Simulation summary

At the r2SCAN level, ScSbTe3 (C2) (remark: doubtful: it includes the strain energy of another functional's geometry) shows a formation energy per atom of -0.6 eV/atom.
According to r2SCAN, Ge2SbAlTe5 (#156) (remark: doubtful: it includes the strain energy of another functional's geometry) has a formation energy per atom of -0.2 eV/atom.
According to WC, TiSiO4 (#65) has a formation energy per atom of -2.9 eV/atom.
At the PET-OMat-S (machine-learned potential) level, the nickel vanadium sulfide NiVS4 (#187) (remark: doubtful: it includes the strain energy of another functional's geometry) shows a formation energy per atom of -0.4 eV/atom.
At the SevenNet-0 (machine-learned potential) level, the scandium magnesium tantalum oxide ScMg2TaO6 (#25) shows a formation energy per atom of -2.7 eV/atom.
According to LDA, ordered Sc0.5Al0.5BN2 (#187) (remark: doubtful: it includes the strain energy of another functional's geometry) has a formation energy per atom of -0.4 eV/atom.
According to MACE-MPA-0 (machine-learned potential), the calcium ruthenium tin oxide Ca2RuSnO6 (#87) (remark: not the ground state) has a formation energy per atom of -2.1 eV/atom.
According to rSCAN, DyBi2O4Br (#123) (remark: doubtful: it includes the strain energy of another functional's geometry) has a formation energy per atom of -2.2 eV/atom.
According to rev-vdW-DF2, ordered MoS1.25Se0.25Te0.5 (#156) has a formation energy per atom of -0.7 eV/atom.
According to PBEsol, Mg3CdO4 (C2/m) has a formation energy per atom of -2.3 eV/atom.
According to PBE, YZn3PAs2 (#187) (remark: doubtful: it includes the strain energy of another functional's geometry) has a formation energy per atom of -0.4 eV/atom.
At the PBE level, the molybdenum gallium arsenide Mo6GaAs (#200) shows a formation energy per atom of -0.1 eV/atom.